With vdW-DF3-opt2, we obtain for an Ag dopant on a Na site in NaHf2N3 (space group P-3m1) (1 in 4) (remark: doubtful: it includes the strain energy of another functional's geometry) a substitution energy E_sub of 2.28 eV.
With LDA, we obtain for a Cu dopant on a Ni site in MgTiNi2Sb2 (space group I-42d) (1 in 8) (remark: doubtful: it includes the strain energy of another functional's geometry) a substitution energy E_sub of 1.20 eV.
Calculations on a Cl dopant on a Se site (site 1 of 7) in ZrSn3SSe7 (space group P1) (1 in 14) with LDA (remark: doubtful: it includes the strain energy of another functional's geometry) yield a substitution energy E_sub of -1.62 eV.
Calculations on Pb substituting for Ti in Ti2WMoSe8 (space group Imm2) (1 in 4) with LDA (remark: doubtful: it includes the strain energy of another functional's geometry) yield a substitution energy E_sub of 4.37 eV.
Calculations on Br substituting for S in In2S3 (space group R-3c) (1 in 18) with LDA (remark: doubtful: it includes the strain energy of another functional's geometry) yield a substitution energy E_sub of 0.04 eV.
With PET-OMat-S (machine-learned potential), we obtain for N substituting for S (next to 2 Mo and 1 Nb) in NbMo3S3Se5 (space group Cm) (1 in 6) (remark: doubtful: it includes the strain energy of another functional's geometry) a substitution energy E_sub of 1.45 eV.
Calculations on a Si dopant on a Ga site (next to 2 N) in Ga4NAs3 (space group Amm2) (1 in 16) with PET-MAD-S 1.6 (machine-learned potential) yield a substitution energy E_sub of -0.18 eV.
With PET-OMAD-S (machine-learned potential), we obtain for an Ag dopant on an Ir site in IrAl6Si2 (space group P31m) (1 in 6) a substitution energy E_sub of 2.66 eV.
Calculations on a Se dopant on an As site in InGa3P3As (space group R3m) (1 in 4) with r2SCAN (remark: doubtful) yield a substitution energy E_sub of 0.19 eV.
Calculations on an As dopant on a S site (next to 1 Cu and 3 Sc) in YSc4CuS8 (space group R3m) (1 in 16) with MACE-MPA-0 (machine-learned potential) yield a substitution energy E_sub of 2.07 eV.
With r2SCAN+SOC, we obtain for In substituting for Sn in ScAgSn (space group P63mc) (1 in 12) (remark: doubtful) a substitution energy E_sub of 0.36 eV.
Calculations on a Mo dopant on a Pd site in TaPd (space group P4/nmm) (1 in 16) with MACE-MPA-0 (machine-learned potential) yield a substitution energy E_sub of 1.34 eV.
Calculations on a Sc dopant on a Hf site in HfNiCuIn (space group P-3m1) (1 in 8) with PBEsol yield a substitution energy E_sub of -0.28 eV.
With r2SCAN, we obtain for a Bi dopant on a Te site (next to 1 Be and 3 Zn) in Be2HgZnTe4 (space group P3m1) (1 in 16) a substitution energy E_sub of 1.89 eV.
With MACE-MPA-0 (machine-learned potential), we obtain for a Mg dopant on a Bi site in rhombohedral double perovskite Ba2BiTaO6 (1 in 4) a substitution energy E_sub of -2.98 eV.
With PBEsol, we obtain for an In dopant on a Sn site in WSnO4 (space group P213) (1 in 4) a substitution energy E_sub of 1.03 eV.
Calculations on a Rh dopant on a Zn site in InGaZnO4 (space group R3m) (1 in 7) with LDA (remark: doubtful: it includes the strain energy of another functional's geometry) yield a substitution energy E_sub of 4.27 eV.
With HSE06, we obtain for a Hf dopant on a W site in WAl5 (space group C2/c) (1 in 6) (remark: doubtful: it includes the strain energy of another functional's geometry) a substitution energy E_sub of -0.36 eV.
Calculations on a Cd dopant on a Zn site (site 1 of 3) in RhPd4Zn5 (space group P4/mmm) (1 in 20) with HSE06 (remark: doubtful: it includes the strain energy of another functional's geometry) yield a substitution energy E_sub of 0.58 eV.
With r2SCAN+D3(BJ)-ATM+SOC, we obtain for Bi substituting for Hg (site 1 of 2) in CdHg3Te4 (space group Amm2) (1 in 12) (remark: doubtful: it includes the strain energy of another functional's geometry) a substitution energy E_sub of 1.44 eV.
With LDA, we obtain for a S dopant on an As site in Cs2GeAs2 (space group Ibam) (1 in 12) (remark: doubtful: it includes the strain energy of another functional's geometry) a substitution energy E_sub of -0.66 eV.
With HSE06, we obtain for a Re dopant on an Al site in RuAl2 (space group I4/mmm) (1 in 18) (remark: doubtful: it includes the strain energy of another functional's geometry) a substitution energy E_sub of 2.68 eV.
With HSE06, we obtain for an As dopant on a Sb site in BaSrAg2Sb2 (space group P-3m1) (1 in 8) (remark: doubtful: it includes the strain energy of another functional's geometry) a substitution energy E_sub of 0.06 eV.
With PET-OMAD-S (machine-learned potential), we obtain for a Ga dopant on an In site in Pd6InSb (space group P-6m2) (1 in 6) a substitution energy E_sub of -0.05 eV.